| crystal | space group | case | theory | remark | result | experimental value |
|---|---|---|---|---|---|---|
| Bi5SbSeTe5 | P3m1 | neutral Bi vacancy (site 1 of 5), 36-atom cell | PBE+D3(BJ) | - | average outward movement of the atoms coordinating the defect site -0.087 Å; maximum host-atom displacement Δr_max 0.209 Å | - |
| SiGe | I-4m2 | As substituting for Ge (next to 2 Ge and 2 Si), under -0.8% of biaxial strain in the (001) plane, 1 in 15 | GGA-PBE | - | substitutional energy 0.48 eV | - |
| La2YLuO6(11-20) surface | P3m1 | thickness t = 7.6 Å | WC | - | E_vac − E_CBM 0.77 eV | - |
| ordered Cd0.5Zn0.5S0.5Se0.5 | P3m1 | substitutional phosphorus on the selenium site (next to 3 Cd and 1 Zn), site fraction 1/8 | GGA-PBE | doubtful: the moment doesn't fit the electron count, so bands are partly filled on this k-mesh | net spin magnetic moment per cell 0.557 μ_B; maximum local spin moment 0.124 μ_B | - |
| rutile stannic oxide(1 0 0) surface | P4_2/mnm | thickness t = 7.2 Å | GGA-PBEsol | - | ionization energy 8.00 eV | SnO2 (P42/mnm): ionisation energy 8.6 eV |
| fluorite-type cobalt disilicide(1 1 1) surface | - | thickness t = 15.4 Å | GGA-PBE | - | workfunction 5.11 eV | CoSi2 (Fm-3m): work function 4.62 eV (polycrystal) |
| Ni2CuIn3 | Cmmm | - | LDA | - | atomic volume 16.7 Å^3/atom | - |
| ordered ZnS0.5Se0.5(11-20) surface | P3m1 | thickness t = 7.8 Å | PBE+D4 | - | ionization energy 6.00 eV | - |
| Mn2GaSi | Pmn2_1 | - | LDA | - | density of electronic states g(E) within roughly 0.2 eV on either side of the Fermi level 0.944 states/eV per atom; spin polarisation near the Fermi level -32.16 %; maximum local spin moment 2.137 μ_B | - |
| Cs3P2Br9 | P-3m1 | - | SevenNet-0 (machine-learned potential) | - | atomic volume 38.0 Å^3/atom | - |
| Cu3In2GaS3Se3 | P31m | - | PET-MAD-S 1.6 (machine-learned potential) | - | Hill-averaged shear modulus GH 21.52 GPa; Young's modulus (Voigt–Reuss–Hill average) 58.07 GPa; ω_max(Γ) of the simulation cell 297.5 cm⁻¹; enthalpy of mixing ΔH_mix from the P3m1 end members CuInSSe and CuGaSSe -6.533 meV per atom; Voigt-Reuss-Hill Poisson ratio ν_VRH 0.350; polycrystalline longitudinal sound velocity 4.253 km/s | - |
| NbPt2Se6 | P-3m1 | substitutional bismuth on the platinum site, 25% Bi-doped | LDA | - | density of electronic states g(E) within roughly 0.4 eV on either side of the Fermi level 0.450 states/eV per atom | - |
| Fe3CoPdNi | P4mm | - | r²SCAN | - | density of electronic states g(E) within roughly 0.4 eV on either side of the Fermi level 0.662 states/eV per atom; spin polarisation near the Fermi level -60.53 %; maximum local spin moment 3.133 μ_B | - |
| HfTaS2Te2 | P2/m | free-standing 2D crystal, number of layers: 2 | optB86b-vdW | - | workfunction 4.81 eV | - |
| Ti3MoSi2C6 | C2 | (100) surface, 4.8 Å film | r²SCAN | - | mean nearest-neighbor separation 1.864 Å; geometric slab thickness excluding atomic radii 3.315 Å; shortest interatomic distance 1.794 Å | - |
| HfZrO4 | Pc | - | HSE06 | - | computed maximum gap around the Fermi energy 5.574 eV; computed E_gap (HOMO-LUMO) 5.574 eV | - |